At the DFT-r2SCAN level, ErK₃O₇Si₂ (P6₃/mcm) shows a minimum Si–O interatomic distance of 1.62 angstrom, a minimum Er–O interatomic distance of 2.22 angstrom and a minimum K–O interatomic distance of 2.74 angstrom. At the r2SCAN+rVV10 level, Br₈Hg₂PdTl (P1̄) shows a minimum Pd–Br interatomic distance of 2.46 angstrom, a minimum Hg–Br interatomic distance of 2.48 angstrom and a minimum Tl–Br interatomic distance of 2.89 angstrom. According to r2SCAN+rVV10, K₄MnS₈Y₃ (R3̄m) has a minimum Mn–S interatomic distance of 2.59 angstrom, a minimum Y–S interatomic distance of 2.73 angstrom and a minimum K–S interatomic distance of 3.12 angstrom. According to DFT-r2SCAN, Al₈Mn₄Y (I4/mmm) has a dNN(Mn–Mn) of 2.54 angstrom, a minimum Mn–Al interatomic distance of 2.57 angstrom and a minimum Y–Al interatomic distance of 3.04 angstrom. According to DFT-r2SCAN, Au₃Ca₄Zn (Pmm2) has a minimum Au–Zn interatomic distance of 2.69 angstrom, a dNN(Au–Au) of 2.89 angstrom and a minimum Ca–Au interatomic distance of 3.05 angstrom. According to DFT-r2SCAN, Au₂Sc₃Y (Pmc2₁) has a minimum Sc–Au interatomic distance of 2.70 angstrom and a minimum Y–Au interatomic distance of 2.88 angstrom. According to DFT-r2SCAN, IrRu₂V (Ama2) has a minimum V–Ru interatomic distance of 2.62 angstrom and a minimum V–Ir interatomic distance of 2.64 angstrom. According to DFT-r2SCAN, B₂Fe₄Zr (P4₂/mnm) has a minimum Fe–B interatomic distance of 2.14 angstrom and a minimum Zr–B interatomic distance of 2.63 angstrom. According to r2SCAN+rVV10, NaTe3 (P-3c1) has a dNN(Te–Te) of 2.82 angstrom and a minimum Na–Te interatomic distance of 3.15 angstrom. According to DFT-r2SCAN, AgMgPdSc (F4̄3m) has a minimum Mg–Pd interatomic distance of 2.85 angstrom and a minimum Sc–Ag interatomic distance of 2.85 angstrom. At the DFT-r2SCAN level, NbRhTaV (P4mm) shows a minimum Nb–V interatomic distance of 2.70 angstrom, a minimum Ta–V interatomic distance of 2.71 angstrom and a minimum Ta–Rh interatomic distance of 2.74 angstrom. At the DFT-r2SCAN level, Al₄Nb₂Zr (I4/mmm) shows a dNN(Al–Al) of 2.63 angstrom, a dNN(Nb–Nb) of 2.71 angstrom and a minimum Zr–Al interatomic distance of 2.90 angstrom. According to DFT-r2SCAN, LaPd2SnAs (P4/nmm) has a minimum Pd–As interatomic distance of 2.53 angstrom, a minimum Pd–Sn interatomic distance of 2.65 angstrom and a minimum La–As interatomic distance of 3.28 angstrom. According to DFT-r2SCAN, Cu₃In (Pmmn) has a dNN(Cu–Cu) of 2.54 angstrom and a minimum Cu–In interatomic distance of 2.69 angstrom. At the r2SCAN+rVV10 level, Br₄Cl₂OsRb₂ (C2/m) shows a minimum Os–Cl interatomic distance of 2.30 angstrom, a minimum Os–Br interatomic distance of 2.52 angstrom and a minimum Rb–Cl interatomic distance of 3.39 angstrom. According to DFT-r2SCAN, C₃La₃Mn (Cmcm) has a minimum Mn–C interatomic distance of 1.79 angstrom and a minimum La–C interatomic distance of 2.55 angstrom. According to DFT-r2SCAN, HfIrPt₂ (P4/mmm) has a minimum Hf–Ir interatomic distance of 2.79 angstrom and a dNN(Pt–Pt) of 2.79 angstrom. At the r2SCAN+rVV10 level, K₃MnSc₃Te₈ (R3̄m) shows a minimum Mn–Te interatomic distance of 2.84 angstrom, a minimum Sc–Te interatomic distance of 2.91 angstrom and a minimum K–Te interatomic distance of 3.44 angstrom. According to DFT-r2SCAN, Ca₃Pd₈Pt (R3̄m) has a dNN(Pd–Pd) of 2.65 angstrom, a minimum Pd–Pt interatomic distance of 2.68 angstrom and a minimum Ca–Pd interatomic distance of 3.06 angstrom. At the DFT-r2SCAN level, AcCsGeO₄ (P2₁/m) shows a minimum Ge–O interatomic distance of 1.75 angstrom, a minimum Ac–O interatomic distance of 2.51 angstrom and a minimum Cs–O interatomic distance of 3.16 angstrom. At the DFT-r2SCAN level, AgMnY₂ (P4/mmm) shows a minimum Y–Mn interatomic distance of 3.12 angstrom and a minimum Y–Ag interatomic distance of 3.15 angstrom. According to DFT-r2SCAN, AcAlO₆W (P3̄1c) has a minimum Al–O interatomic distance of 1.91 angstrom, a minimum W–O interatomic distance of 1.92 angstrom and a minimum Ac–O interatomic distance of 2.54 angstrom. At the r2SCAN+rVV10 level, Cr₂S₃Se (P3m1) shows a minimum Cr–S interatomic distance of 2.31 angstrom and a minimum Cr–Se interatomic distance of 2.45 angstrom. At the r2SCAN+rVV10 level, calcium selenogallate (CaGa₂Se₄) (I422) shows a minimum Ga–Se interatomic distance of 2.41 angstrom and a minimum Ca–Se interatomic distance of 3.17 angstrom.